DFT results

a 5-atom Ta cluster on monolayer WS2, lowest form found, unreacted with the surface | r2SCAN+rVV10 (remark: this method missed its lab check; rests on an intact structure that is metastable against reacting with the surface; the program warned about an electronic state) | detachment energy of one atom to an isolated adatom: 3.56 eV
4H-CSi, O_i, net spin 1 μB at charge -1 and 0 μB at charge -2, in a metastable form at charge -1 | DFT-HSE06 (remark: one charge is never the lowest (negative U)) | generalised configuration coordinate offset ΔQ between the -1 and -2 charge states: 1.45 amu^½ Å | maximum atomic displacement between charge states -1 and -2: 0.21 Å
SrTiO3 perovskite with 1 Zn on Ti sites and 1 oxygen vacancy per 8 f.u., lowest arrangement found, stress-free, space group Pm, pseudocubic axes a ≤ b ≤ c | DFT (LDA) (remark: not checked against measurements; the cell is polar, so this may be a frozen ferroelectric's response; omits the quantum motion that keeps real SrTiO3 non-polar; includes local shifts around the defects) | polarization P from ionic displacements and formal charges: 4.6 μC/cm2
gas-phase reaction TaI5 + H2O → TaI4(OH) + HI | transition-state theory on PBE0-D3(BJ) (remark: not checked against measurements; the barrier from the reactants' complex may be much higher) | log10(k_obs/s⁻¹) under pseudo-first-order conditions, 100 Pa co-reactant, 200 °C: 0.8 | log10(k_obs/s⁻¹) under pseudo-first-order conditions, 100 Pa co-reactant, 300 °C: 1.1 | log10(k_obs/s⁻¹) under pseudo-first-order conditions, 100 Pa co-reactant, 400 °C: 1.4
the reaction Al(CH3CH(CH2)CH3)(acac)* → Al(acac)* + CH3CH(CH2)CH3* on Al/Ir-terminated IrAl(110), acac: acetylacetonate | RPBE//rev-vdW-DF2 | Ea from the adsorbed reactant: 0.13 eV
reaction MoCp(CO)2(NO)* → MoCp(CO)(NO)* + CO* on Mo(110) precovered with 1.7 (Cp) per nm², 1.75 nm² cell | r2SCAN+rVV10//rev-vdW-DF2 (remark: the same calculation in rev-vdW-DF2 missed its lab check on clean surfaces' barriers) | transition-state energy relative to the gas-phase reactant: -6.49 eV
Al4Ca (I4/mmm), off-center Cl on Al's site, the 4e Al site | PBEsol + defect scattering theory (remark: not checked against measurements; a host atom left its site as it relaxed) | orientationally averaged specific residual resistivity (dilute limit): 25.1 μΩ cm per at.%
MoSn2 (P6222), r2SCAN structure | LAK + Boltzmann transport with a constant relaxation time (remark: the same calculation in r2SCAN missed its lab check on Hall coefficients for a constant mean free path; so anisotropic that a polycrystal's value can lie far from the mean) | ordinary RH at 295 K (H ∥ a, low-field limit, negative if electron-like): 14.9 ×10⁻¹⁰ m³/C | ordinary Hall coefficient R0 in the low-field limit (T = 295 K, H ∥ c, negative for electrons): -9.45 ×10⁻¹⁰ m³/C | ordinary Hall effect (OHE) coefficient averaged over orientations at 295 K (weak field, negative for electrons): 6.75 ×10⁻¹⁰ m³/C
BaCl + Cl channel of gas-phase BaCl2 dissociation | ωB97M-V//ωB97X-D3(BJ) (remark: not checked against measurements) | energy required to break the bond at T = 0 K: 5.09 eV
isolated Sr⁰–I⁰ atom pair, lowest electronic state found, classical scattering by the repulsive part of the potential, by centre-of-mass energy | scalar-relativistic PBE0 (remark: not checked against measurements) | elastic momentum-transfer cross section Qm at 100 eV: 5.95 Å² | elastic momentum-transfer cross section Qm at 300 eV: 3.55 Å² | elastic momentum-transfer cross section Qm at 1000 eV: 1.89 Å² | elastic momentum-transfer cross section Qm at 3000 eV: 0.998 Å²
perovskite-type SrTiO3 co-doped on the Ti sublattice with 1 Sc and 1 Nb per 8 formula units, lowest arrangement found, stress-free, space group Cm, pseudocubic axes a ≤ b ≤ c | DFT (LDA) (remark: not checked against measurements; functionals give different space groups) | unit cell parameter a: 3.879 Å | cell length b: 3.890 Å | c-axis length: 3.890 Å | V/f.u.: 58.68 Å³ | mean octahedron–anion–octahedron bond angle: 167.6 deg | maximum angular distortion of the unit cell from 90°: 0.3 deg
non-crystalline Ga2O3, O atom (bonded to 3 Ga at 1.86 to 1.91 Å) (the higher in coupling of 2 such), defect-free, quenched sample 2 | LAK on r2SCAN geometries (remark: such values missed their lab check; a learned potential made the glass) | electric quadrupole coupling constant C_Q of the O-17 nucleus: 5.63 MHz